DFT results

| formula | space group | system | theory | remark | average DOS within approximately ±0.4 eV of the Fermi level [states/eV per atom] |
|---|---|---|---|---|---|
| Ta2Nb2CuAgAl10 | I4/mmm | - | PW91 | doubtful: the average over energy may be far from the value at the Fermi level itself, and can even change the other way | 0.558 |
| BAlAsSb | P3m1 | at p = 4 GPa | r²SCAN | - | 0.057 |
| CaLa2Cu2O6 | I4/mmm | - | PBE | - | 0.169 |
| Ti3CoSi8 | Pm-3m | using the CoNi3Si8 cell parameters | revPBE | - | 0.564 |